First-principles data

VAl in P4/mmm
functional: r²SCAN
mean atomic volume: 14.8 Å3/atom

monoclinic Li₃O₆SbZn₂ in C2/m
functional: r²SCAN+rVV10
mean atomic volume: 9.5 Å3/atom

Sr2BiTaO6 in P21/c
functional: r²SCAN+rVV10
DOS effective mass of electrons mde: 0.56 m0
hole DOS mass: 1.02 m0
closest approach in energy of the next band to the lowest conduction band in the vicinity of the CBM: 0.22 eV
smallest principal value of the conduction-band effective mass tensor: 0.51 m0
maximum directional electron effective mass: 0.70 m0
energy separation between the CBM and the opposite-spin conduction band edge: 0.00 eV

trigonal CuGdMg₂Mo₆O₁₆ in P3m1
functional: r²SCAN+U
remark: the magnetic order is undecided
maximum magnetic moment on an individual atom: 6.84 μ_B
saturation magnetisation μ_0M_s: 0.27 T
energy of the lowest non-ferromagnetic order relative to the ferromagnetic state: 0.0 meV per magnetic atom